Computed values

Within LDA, Ca3Al2Si3O12 [Ia-3d] is found to have a static relative permittivity of 8.8. Experimentally, it has a static permittivity of 7.6 (grossularite garnet).